PBE0-D3(BJ)/SMD//B3LYP-D4 with no outer waters predicts that the aqueous conversion of [MoCl(OH)3(H2O)2] (distorted octahedral, triplet) to [MoOCl(OH)(H2O)3] (octahedral, singlet) (balanced by liquid water) (remark: not checked against measurements) has a Gibbs energy change under standard-state conditions at 25 °C of 38.0 kJ/mol.

HSE06 ΔSCF on r2SCAN+rVV10 geometries predicts that an O atom (in a molecule with no bond to the surface; bonded to P) of intact adsorbed BuPO3H2 on non-crystalline SiO2 carrying 4.1 Si-CH3 terminations per nm² of surface (coverage 0.69 per nm²) (remark: its lab check passed, but had no case like this; one small patch, and a learned potential made the glass) has a BE(O 1s) relative to E_vac of the surface prior to adsorption (single-line experimental calibration) of 535.37 eV and an oxygen 1s core-electron binding energy shift (ΔCEBE) from the same level in the substrate of -1.91 eV.

r2SCAN+rVV10 gives one Cl2 molecule in non-crystalline SiCN hydrogenated to 39 at.% H (cell formula Si36N22C28H54) (at one cell's lowest site, centred 2.69 Å from the nearest atom of the undisturbed glass, closest contact Cl to H 2.37 Å, at rest) (remark: the glass is a bond-switching model; for the intact gas, which may also react with the glass) a net Bader charge on the molecule of -0.07 e, a guest molecule bond length of 1.998 angstrom, a maximum displacement magnitude among the glass matrix atoms of 0.29 angstrom and an energy cost of deforming the glass of 0.07 eV.

ωB97X-D3(BJ) predicts that gaseous Ru(MeCp)⁺ (singlet, cation of: (methylcyclopentadienyl)ruthenium) has a zero-point energy of 3.098 eV.

scalar-relativistic CCSD(T) gives an isolated system of one neutral titanium atom and one neutral technetium atom (lowest electronic state found, head-on collision, by centre-of-mass energy) (remark: not checked against measurements; less sure, as one determinant describes the pair poorly) a distance of closest approach r_0 at E = 1 eV of 1.504 angstrom, a distance of closest approach r_0 at E = 3 eV of 1.458 angstrom, a distance of closest approach r_0 at E = 10 eV of 1.356 angstrom and a distance of closest approach r_0 at E = 300 eV of 0.798 angstrom.

HSE06 on r2SCAN geometries gives an O atom (neighbours Zn at 1.89 Å (which has 3 O), Zn at 1.98 Å (4 O), In at 2.11 Å (6 O); 3.25 Å from the defect) at an O vacancy (charge +1; the missing O was bonded to 1 In and 3 Zn; nearest metals In at 1.7 Å, Zn at 2.2 Å, Zn at 2.4 Å, Zn at 2.9 Å and Zn at 3.3 Å) in amorphous InZnO_x (In/Zn = 1/1) (remark: a learned potential made the glass; it may ionize in a larger cell; this form is never the stable one in HSE06) an integrated s spin density within the atom's PAW sphere of 0.005 electrons and a p-electron spin moment of the atom within its PAW sphere of 0.052 electrons.

HSE06 gives Ag(Zn) in zinc oxide (ZnO) (net spin 2 μB at charge +1 and 1 μB at charge 0) a (0/+) CTL above the VBM of 0.28 eV and a donor ionization energy (0/+) of 2.26 eV.

ωB97M-V/SMD//B3LYP-D4 with 12 explicit outer waters predicts that the aqueous equilibrium [MoO3(OH)]⁻ + C3H6O3 ⇌ [MoO2(C3H4O3)(OH)(H2O)]⁻ (ligand, in any protonation state: L-lactate) (remark: not checked against measurements, and ωB97M-V/SMD's mean absolute error on binding constants is 1.8 log units) has a common logarithm of the reaction equilibrium constant at 25 °C of 3.1 and a standard molar Gibbs energy of reaction at 25 °C of -17.8 kJ/mol.